According to r²SCAN, YbPdAl [Pnma] has a mean Bader basin volume (Yb) of 16.4 Å³, a mean Bader basin volume (Pd) of 29.6 Å³ and a mean Bader basin volume (Al) of 12.8 Å³.